First-principles data

Pd<sub>2</sub>MgSb [P6<sub>3</sub>/mmc, #194] | r²SCAN | magnitude of the Pd quadrupole coupling constant: 45.3 MHz | highest Pd NQR frequency: 13.6 MHz | EFG tensor eigenvalue V<sub>zz</sub> for Sb: -7.19 ×10²¹ V/m² | EFG asymmetry (Sb): 0.00 | magnitude of the Sb quadrupole coupling constant: 94.4 MHz | highest Sb NQR frequency: 28.3 MHz
ZnNbZr<sub>2</sub> [P4/mmm, #123] | r²SCAN | magnitude of the Nb quadrupole coupling constant: 52.6 MHz | highest Nb NQR frequency: 8.77 MHz | EFG tensor eigenvalue V<sub>zz</sub> for Zn: -2.47 ×10²¹ V/m² | EFG asymmetry (Zn): 0.00 | magnitude of the Zn quadrupole coupling constant: 7.29 MHz | highest Zn NQR frequency: 2.19 MHz
Bi<sub>2</sub>Cs<sub>3</sub>I<sub>3</sub>Cl<sub>6</sub> [P-3m1, #164] | r2SCAN+rVV10 | magnitude of the I quadrupole coupling constant: 603 MHz | highest I NQR frequency: 180 MHz | EFG tensor eigenvalue V<sub>zz</sub> for Cl: 12.3 ×10²¹ V/m² | EFG asymmetry (Cl): 0.01 | magnitude of the Cl quadrupole coupling constant: 24.4 MHz | highest Cl NQR frequency: 12.2 MHz
BaRbAs<sub>3</sub> [C2/m, #12] | r2SCAN+rVV10 | magnitude of the Ba quadrupole coupling constant: 34.9 MHz | highest Ba NQR frequency: 17.9 MHz
In<sub>2</sub>AuPd<sub>2</sub> [P4/mbm, #127] | r²SCAN | magnitude of the In quadrupole coupling constant: 206 MHz | highest In NQR frequency: 32.6 MHz
Ru<sub>2</sub>CrV<sub>5</sub> [I4/mmm, #139] | r²SCAN | magnitude of the Ru quadrupole coupling constant: 30.5 MHz | highest Ru NQR frequency: 9.14 MHz
HfCe<sub>2</sub>Cs<sub>2</sub>Se<sub>6</sub> [C2/m, #12] | r2SCAN+rVV10 | magnitude of the Hf quadrupole coupling constant: 126 MHz | highest Hf NQR frequency: 25.5 MHz
Al<sub>2</sub>MgS<sub>4</sub> [R-3m, #166] | r2SCAN+rVV10 | magnitude of the Al quadrupole coupling constant: 9.21 MHz | highest Al NQR frequency: 2.76 MHz